DFT results

1. hexagonal ZnAg6Al intermetallic [P-6m2], at the lattice parameters of MgAg6Al: LDA (VWN) D(E) averaged from about 0.2 eV below to about 0.2 eV above EF 0.325 states/eV per atom
2. Ni2AuSn2 [P3m1], at 3 GPa: BLYP D(E) averaged from about 0.2 eV below to about 0.2 eV above EF 0.472 states/eV per atom
3. hexagonal ScIrSi (scandium iridium silicide) [P-62m]: r²SCAN D(E) averaged from about 0.2 eV below to about 0.2 eV above EF 0.294 states/eV per atom
4. CaZnAgGa [F-43m], on the lattice of CaMgAgGa: r²SCAN D(E) averaged from about 0.2 eV below to about 0.2 eV above EF 0.415 states/eV per atom, average vF 7.830 10⁵ m/s, Drude plasma energy ħω_p averaged over directions 5.702 eV, direction-averaged ρλ 13.07 10⁻¹⁶ Ω m²
5. Ti4RhPd [P4/mmm]: mBEEF D(E) averaged from about 0.2 eV below to about 0.2 eV above EF 0.615 states/eV per atom
6. TiSTe [P-6m2]: LDA D(E) averaged from about 0.2 eV below to about 0.2 eV above EF 0.845 states/eV per atom, maximum site-projected spin moment 0.000 Bohr magnetons
7. HfZrS2Te2 [Cm]: LDA D(E) averaged from about 0.2 eV below to about 0.2 eV above EF 0.131 states/eV per atom
8. tetragonal WCu4Al3 intermetallic [I4/mmm]: r²SCAN D(E) averaged from about 0.2 eV below to about 0.2 eV above EF 0.309 states/eV per atom
9. cubic LiAgPtSn intermetallic [F-43m], at the lattice parameters of LiMgPtSn: r²SCAN D(E) averaged from about 0.2 eV below to about 0.2 eV above EF 0.302 states/eV per atom, average vF 10.85 10⁵ m/s
10. tetragonal LaAuGa6 intermetallic [P4/mmm], biaxially strained by +2% in the (100) plane, cell otherwise fixed: PBEsol D(E) averaged from about 0.2 eV below to about 0.2 eV above EF 0.284 states/eV per atom, energy relative to the unstrained structure 8.423 meV/atom, average in-plane stress (tensile positive) 3.299 GPa
11. Mo [Im-3m], +1.6% biaxial strain in the (111) plane, other dimensions held: HSE06 D(E) averaged from about 0.2 eV below to about 0.2 eV above EF 0.451 states/eV per atom, average vF 9.406 10⁵ m/s
12. tetragonal Pt3In intermetallic [I4/mmm]: SOGGA D(E) averaged from about 0.2 eV below to about 0.2 eV above EF 0.689 states/eV per atom
13. CaPtNiGa2 [I-4m2]: r2SCAN+rVV10 D(E) averaged from about 0.2 eV below to about 0.2 eV above EF 0.449 states/eV per atom
14. hexagonal SnCo3Ge2 (tin cobalt germanide) [P6/mmm]: MS0 D(E) averaged from about 0.2 eV below to about 0.2 eV above EF 0.315 states/eV per atom
15. B2 PdCu, -1.5% isotropic strain within the (111) plane: HSE06 D(E) averaged from about 0.2 eV below to about 0.2 eV above EF 0.220 states/eV per atom, average vF 8.885 10⁵ m/s, energy relative to the unstrained structure 6.280 meV/atom, average in-plane stress (tensile positive) -5.041 GPa
16. tetragonal MnPd2Pt intermetallic [P4/mmm]: HISS D(E) averaged from about 0.2 eV below to about 0.2 eV above EF 0.413 states/eV per atom, spin polarization P close to the Fermi level -53.90 %, maximum site-projected spin moment 4.485 Bohr magnetons